Calculated properties

| crystal | space group | system | theory | electron work function [eV] |
|---|---|---|---|---|
| Hf₂Ti₂C₃ | No. 12 | (0 0 1)-oriented surface, top layer Ti, then C | r2SCAN | 3.34 |
| BaPdPtSn₂ | No. 129 | (1 0 1)-oriented surface, top layer PdSn, then PtSn | r2SCAN | 4.55 |